Within PBEsol on HSE06 geometries, B on Mg's site next to B on Mg's site in MgO (space group Fm-3m) (charge +1, spin 1/2, about C2 symmetry, nucleus: B with 3 O at 1.43 to 1.49 Å, 1 B at 1.82 Å and 3 Mg at 2.43 to 2.44 Å, part of the defect and with the most spin, mean of 2 alike) (remark: this charge is never the stable one) is found to have a ¹¹B isotropic HFCC of 166 MHz, a dipolar hyperfine coupling T of ¹¹B (A∥ = a_iso + 2T) of 25.8 MHz, a boron-11 quadrupole coupling constant (QCC) of -0.51 MHz and a Voronoi spin population of the atom of 0.276 electrons. Within RPBE//rev-vdW-DF2, the C₂H₅-covered Al/Cu-terminated θ-CuAl₂(101) surface (periodic surface cell of 1.41 square nanometres) (remark: not checked against measurements) is found to have an adlayer formation energy per adsorbate at 7.1/nm², with gaseous CH₄ and H₂ as reference states of 2.13 eV. Within ωB97X-D3(BJ), the gas-phase abstraction TS for RhH(PF₃)₄ + H → Rh(PF₃)₄ + H₂ (reaction path with spin multiplicity 2) is found to have a magnitude of ν_imag of 472 cm⁻¹, a total Hirshfeld charge of the reactant 1 fragment of -0.03 e and an integrated spin density on the atoms of reactant 1 of 0.17. Within DD-PBE0 on HSE06 geometries, F on C's site next to P on C's site in 4H-SiC (space group P63mc) (4H polytype, charge +1, spin 1/2, on the quasi-cubic site of C and the quasi-cubic site of C, about C1 symmetry, nucleus: Si with 3 C at 1.86 to 1.88 Å, with the most spin) is found to have a Voronoi spin population of the atom of 0.388 electrons. The Cl–Si complex (Cl_{O}–Si_{Al}) in α-Al₂O₃ (space group R3̄c) (charge -1, spin 1/2, about C1 symmetry, nucleus: O with 4 Al at 1.87 to 1.98 Å, 2.72 Å from the atom with the most spin) was studied in HSE06, where its p contribution to the site's PAW-sphere spin magnetisation equals 0.013 electrons. Within CCSD(T)//ωB97X-D3(BJ), the gas-phase DEA pathway from C₂F₅CH₂OH to the fragment anion CH₂OH⁻ and its neutral counterpart C₂F₅ (parent molecule: 2,2,3,3,3-pentafluoro-1-propanol) (remark: not checked against measurements) is found to have a thermodynamic energy threshold E_thr at 0 K of 4.18 eV. Within HSE06, the Be–Li complex (Be_{Ga}–Li_{Ga}) in β-Ga₂O₃ (space group C2/m) (charge -2, spin 1/2, on the Ga site with 4 O at a mean 1.84 Å and the Ga site with 6 O at a mean 2.00 Å, about C1 symmetry, nucleus: O with 1 Be at 1.66 Å and 2 Ga at 1.93 Å, 2.6 Å from the atom with the most spin) is found to have a principal component of A(¹⁷O) with the smallest absolute value of 1.26 MHz, an oxygen-17 hyperfine interaction tensor eigenvalue with the middle absolute value of 1.42 MHz, a principal component of A(¹⁷O) with the largest absolute value of -21.4 MHz and a core contribution to the ¹⁷O Fermi contact term of 6.17 MHz. Within LAK on r2SCAN geometries, an O atom (bonded to 2 Ga and 1 Zn; 3.30 Å from the defect) at an O vacancy holding two H (charge 0; as two H on metals; the missing O was bonded to 3 Ga; nearest metals Ga at 1.7 Å, Ga at 1.9 Å, Ga at 2.1 Å, Zn at 2.9 Å and Ga at 3.0 Å) in amorphous Ga-Zn oxide (Ga:Zn = 5:1) (remark: such values missed their lab check; a learned potential made the glass) is found to have a ¹⁷O C_Q of 4.27 MHz. Rh_i in amorphous La₂Si₂O₇ (E_F = (E_VBM + E_CBM)/2) was studied in HSE06 on r2SCAN geometries (remark: not checked against measurements; a learned potential made the glass), where its charge state with the lowest formation energy equals 1 e. Within ωB97M-V/C-PCM//B3LYP-D4, the reaction in which H₃PO₄ cleaves the Hf–N bond of Hf(OH)₃-NHHf(OH)₃, a model fragment of an oxidised hafnium nitride surface, in an aqueous medium (explicit solvation by 3 further H2O, 1 mol dm⁻³ etchant, mechanism in which the metal first coordinates the new ligand) (remark: this method missed its lab check; no saddle was found, so a constrained structure stands in for it; includes the metal's uptake of water; the metal may hold too few waters; forms with a further bridge, which can be much lower, were left out) is found to have a G_rel of the 3rd TS (Hf-N bond-breaking step, T = 25 °C, zero at isolated reactants) of -195.3 kJ/mol. interstitial H near the interface of SiO2 on Si0.75Ge0.25(110) strained to Si (0.3 Å into the Si0.75Ge0.25 from interface 1, bonded to 2 Si at charge +1, bonded to 1 Si at charge -1, Fermi level at the VBM of Si0.75Ge0.25, against H2 molecules) was studied in r2SCAN (remark: one site in one model; not checked against measurements), where its formation energy (q = +1) equals 0.90 eV and its formation energy (q = -1) equals 1.46 eV. Within B3LYP-D4/C-PCM with no outer waters, [Hf(C₂O₄)₃(H₂O)₂]2− in water (square antiprismatic, singlet, ligand bound by 6 carboxyl O; ligand, in any protonation state: oxalate) is found to have an O–H bond length for the most positively charged H of 0.971 Å, a vibrational zero-point energy of 338.3 kJ/mol and a CN of Hf of 8. decomposition of surface-bound Ru(cyclo-CH₂CHCHCHCHCH) to adsorbed Ru and adsorbed cyclo-CH₂CHCHCHCHCH on ruthenium (101̄1) was studied in harmonic transition-state theory on optB88-vdW//rev-vdW-DF2 (remark: the same calculation in rev-vdW-DF2 missed its lab check on barriers; an adsorbate's ring lies on the surface, and has nearly left its metal; the barrier may be too low, as DFT didn't follow the whole path), where its log10(k_f/s⁻¹) at 200 °C equals 6.7, its log10(k_f/s⁻¹) at 300 °C equals 7.8 and its log10(k_f/s⁻¹) at 400 °C equals 8.6. Ir diffusion via vacancies in V₂N (space group P3̄1m) (on the V sublattice, in a pair with one V vacancy) was studied in optB86b-vdW on r2SCAN geometries (remark: the same calculation in r2SCAN missed its lab check), where its Q at fixed vacancy concentration equals 2.14 eV. The Sn–Ni complex (Sn_{Si}–Niᵢ) in Si-I (charge +1, spin 1/2, about Cs symmetry, nucleus: Si with 1 Ni at 2.26 Å and 4 Si at 2.34 to 2.47 Å, 2.26 Å from the atom with the most spin) was studied in PBEsol on HSE06 geometries (remark: sensitive to the k-mesh; the isotropic part lacks core polarization), where its isotropic HFCC of ²⁹Si equals -4.12 MHz and its ²⁹Si anisotropic hyperfine parameter b (with A∥ = a + 2b) equals -5.42 MHz. gaseous TiS (name: titanium monosulfide) was studied in G0W0@ωB97X-D3(BJ)//ωB97X-D3(BJ) (remark: not checked against measurements), where its IE of occupied level 1, numbered from the top with degenerate levels merged equals 7.3 eV, its IE of occupied level 2, numbered from the top with degenerate levels merged equals 8.1 eV, its IE of occupied level 3, numbered from the top with degenerate levels merged equals 8.8 eV, its IE of occupied level 4, numbered from the top with degenerate levels merged equals 8.8 eV, its IE of occupied level 5, numbered from the top with degenerate levels merged equals 9.4 eV and its IE of occupied level 6, numbered from the top with degenerate levels merged equals 9.5 eV. Within r2SCAN, an Al atom (bonded to 5 O at 1.81 to 1.94 Å; 2.3 Å from the defect's centre; 3.4 Å into the amorphous Al2O3 from the electrode's outer plane) at an O vacancy (3.8 Å into the amorphous Al2O3 from the electrode's outer plane) in a stack of sandwich of non-crystalline Al₂O₃ between tungsten (110) slabs enriched in oxygen by 6.2 atoms per nm² (remark: one small model of the interface; the stack has a lower, rebuilt form; includes a wider rearrangement of the stack; a lower structure may be missing) is found to have a Bader partial charge q of aluminum (ground state) of 2.58 e and an electron gain on the core-hole atom in bands within about 1 eV of the Fermi level of 0.16. Within RPBE, C on Ge's site next to N on Ge's site in diamond-cubic Ge (space group Fd-3m) (at the measured lattice, charge -3, C1 symmetry, local vibrational mode: the 2nd highest of 5, an asymmetric Ge-C-Ge stretch) is found to have an ω_harm (64-site cell, 1 k-point) of 582 cm⁻¹. F on O's site next to Sr on La's site in rhombohedral LaAlO3 (space group R-3c) (in its lowest form at each charge) was studied in HSEsol (remark: rough, as the host's stress is far from linear; depends on the cell's size; not checked against measurements), where its relaxation volume ΔV_rel of the +1 charge state, Fermi energy at the valence band edge equals 0.9 Å³ and its Ω_rel for q = +1 with E_F at the conduction-band minimum equals -0.9 Å³. Within r2SCAN + transition-state theory, interstitial hydrogen in amorphous gallium zinc oxide (Ga:Zn = 1:1) (S7 (162-atom structural model)) (remark: a learned potential made the glass; not checked against measurements) is found to have a ratio of proton to deuteron diffusion coefficients at 100 °C of 1.9, a ratio of proton to deuteron diffusion coefficients at 200 °C of 1.6 and a ratio of proton to deuteron diffusion coefficients at 300 °C of 1.5. An O atom (bonded to 3 Ga at 1.81 to 1.96 Å) in a-GaZnO (Ga:Zn = 2:1) (pristine structure from quench run 7) was studied in r2SCAN with semicore states (remark: such values missed their lab check; a learned potential made the glass), where its ¹⁷O C_Q equals 5.11 MHz. Er on the C site in Si₂CN₄ (space group Aea2) was studied in r2SCAN with HSE06 band edges (remark: the carriers may be the host's own; this method missed its lab check on levels), where its 0–0 transition energy for electron capture starting from charge state 0 equals 2.94 eV, its reorganisation energy λ for electron capture by a centre of charge 0 equals 1.23 eV and its emission linewidth at 300 K for electron capture by the 0 charge state equals 0.71 eV. Within one-shot HSE06 on r2SCAN+rVV10 orbitals and geometries, a Pca2_1 Hf₀.₅Zr₀.₅O₂ (011) slab in vacuum (8 cation layers) (bare slab strained biaxially to +1.5%, with c as the polar axis and Hf planes alternating with Zr planes) (remark: not checked against measurements; includes the effect of the field from its faces' net charge; it may have no barrier to the lower form; only metastable) is found to have a (E_slab − N·E_bulk)/(2A), with E_bulk at the same strain as the slab of 1.726 J/m^2 and a relative energy (unstrained monoclinic P21/c bulk taken as zero) of 602.7 meV per cation. An ordered monolayer of the carboxylic acid C12H22O2 (R-COOH → RCOO* + H*, R = undec-10-enyl, H* on a surface anion) on bare monoclinic HfO2(001) (2.53 molecules per nm², 2 per cell) was studied in rev-vdW-DF2 (remark: includes a rearrangement of the surface), where its number of gauche defects in the chains equals 0 per cell, its avg. no. of bonds to substrate equals 2 per molecule and its avg. bond length, adsorbate O to substrate Hf equals 2.19 Å. Within r2SCAN with half a core hole, an O atom (neighbours Ga at 1.89 Å (which has 5 O), Zn at 1.99 Å (4 O), Zn at 1.99 Å (4 O), Zn at 2.00 Å (4 O)) in In-Ga-Zn oxide (amorphous, 1:3:2 metal atomic ratio) (pristine, quenched model 8, 1 eV broadening, energies calibrated against the measured ZnO peak) (remark: such values missed their lab check; a learned potential made the glass) is found to have a X-ray absorption onset E_onset at the O K edge (0.25 Mb criterion) of 532.51 eV, an O K-edge XAS centroid (528–548 eV) of 539.33 eV, a position of the 1st of 2 absorption peaks at the O K edge of 537.1 eV and an absorption peak position E_peak at the O K edge (peak 2 of 2) of 539.3 eV. Within harmonic transition-state theory on RPBE//rev-vdW-DF2, formation of cyclo[CCCHCHCH]* and H* from cyclo[CCHCHCHCH]* on the HfN(100) facet with Hf/N termination is found to have a log10(k_f/s⁻¹) at 200 °C of -4.3, a log10(k_f/s⁻¹) at 300 °C of -1.4, a log10(k_f/s⁻¹) at 400 °C of 0.7 and a log10 of the reverse rate coefficient in s⁻¹ per surface site at 300 °C, for unit coverages of the reacting species of 2.8. Within r2SCAN+rVV10, the etch step *GaCl + Cl2(g) → *GaCl-Cl + Cl (on 1 N), where Cl is shared with Ga (Cl2 splitting its Cl-Cl bond; once the site has reacted with 1 Cl2) on clean (101̄0) surface of GaN (in-plane supercell area: 0.99 nm2) (remark: not checked against measurements; other bonds change too; the product is barely a minimum; the product isn't quite the equation's) is found to have a reaction energy from the separated reactants to the product of -2.41 eV. Within HSE06, the Al–K complex (Al_{Si}–Kᵢ) in alpha-quartz SiO₂ (charge +1, spin 1/2, about C1 symmetry, nucleus: K with 8 O at 2.42 to 3.09 Å, part of the defect, 3.24 Å from the atom with the most spin) (remark: HSE06, which gave the structure, may spread the hole too far) is found to have an eQV_zz/h for the potassium-39 nucleus of -5.95 MHz, an asymmetry parameter of the electric-field-gradient (EFG) tensor of 0.29 and a Voronoi spin population of the atom of -0.001 electrons. A Cl atom (in Cl3H5HfN3Ti; bonded to Ti; one of 2 alike) of the adsorbed product of the step Hf-N-H* + TiCl4 → Hf-N-TiCl3* + HCl (earlier: HfCl4 binds at N-H and loses Cl as HCl, then NH3 replaces the grafted group's Cl with NH2, releasing HCl (three times)) on (0001) surface of β-Si₃N₄ with NH₂ and NH coverages of 6.0 and 6.0 nm⁻² (surface coverage 0.67 nm⁻²) was studied in r2SCAN ΔSCF on r2SCAN+rVV10 geometries (remark: its lab check passed, but had no case like this; the product may have lower forms), where its Cl 2p3/2 BE (vs. E_vac of the adsorbate-free surface, one-point calibration to experiment) equals 201.73 eV. Within r2SCAN, ZnO (space group P63mc) (wurtzite structure, in tension along [2-1-13], other stresses relaxed) is found to have a true tensile stress σ at ε = 15% of 17.6 GPa, a true tensile stress σ at ε = 17.5% of 19.8 GPa, a true tensile stress σ at ε = 19% of 20.2 GPa, a true tensile stress σ at ε = 19.6% of 20.2 GPa, a true tensile stress σ at ε = 20% of 20.2 GPa and a true tensile stress σ at ε = 20.3% of 20.1 GPa. Within r2SCAN+rVV10, initially clean Al(100) after adsorption of 3.1 N atoms per nm² (in-plane supercell area: 1.27 nm2) (remark: a rebuilt layer, which a real surface needn't reach) is found to have an initial-state mean Bader charge of the surface aluminum atoms that go on to bond 1 added N of 0.00 e, an avg. Al-Al back bond length, surface before modification, intact bonds, surface Al with 1 added N of 2.836 Å and a mean Al–Al back-bond length after modification, intact back bonds of surface Al bonded to 1 added N of 2.908 Å. the HfSi(210) surface reaction SiCl₂F* → SiClF* + Cl* (Si-terminated slab, cell edges b < c < a) was studied in harmonic transition-state theory on RPBE//rev-vdW-DF2, where its log10(k_f/s⁻¹) at 200 °C equals 12.1, its log10(k_f/s⁻¹) at 300 °C equals 12.2, its log10(k_f/s⁻¹) at 400 °C equals 12.3 and its log10 of the reverse rate coefficient in s⁻¹ per surface site at 300 °C, for unit coverages of the reacting species equals 10.0.